Simulation summary

Q: What does SevenNet-l3i5 (machine-learned potential) give for AgPb4 [Ccce] (remark: doubtful: it relaxed to a cell whose proportions differ from the given one's by over 8%)?
A: The ΔE_f is 0.05 eV atom⁻¹.

Q: What does DFT (PBEsol) give for monoclinic gallium indium oxide (GaInO₃) [Cm, monoclinic]?
A: The ΔE_f is -1.72 eV atom⁻¹.

Task: estimate the r2SCAN meta-GGA result for rhombohedral sodium copper antimonide (NaCu₄Sb₂) [R3̄m, rhombohedral] (remark: doubtful: it includes the strain energy of another functional's geometry).
Answer: ΔE_f -0.12 eV atom⁻¹

Task: estimate the DFT-LDA result for WC-type NbN [P-6m2].
Answer: ΔE_f -1.58 eV atom⁻¹
Experimentally, NbN (phase not stated) has a formation enthalpy of -59 kcal/mol, or -1.28 eV/atom (298 K).

Task: estimate the DFT-LDA result for monoclinic HfSnGeSiO₈ [C2, monoclinic] (remark: doubtful: it includes the strain energy of another functional's geometry).
Answer: ΔE_f -2.49 eV atom⁻¹

Q: What does DFT (PBEsol) give for triclinic AlGa₂PAs₂ [P1, triclinic]?
A: The ΔE_f is -0.38 eV atom⁻¹.

Task: estimate the r2SCAN meta-GGA result for a sheet of orthorhombic Sn₂SSe [Pmc2₁, orthorhombic] (layer number N = 1) (remark: doubtful: it includes the strain energy of another functional's geometry).
Answer: ΔE_f -0.39 eV atom⁻¹

Q: What does r²SCAN+D3(BJ) give for monoclinic titanium molybdenum tungsten sulfide (Ti₂MoWS₈) [Pm, monoclinic]?
A: The ΔE_f is -1.20 eV atom⁻¹.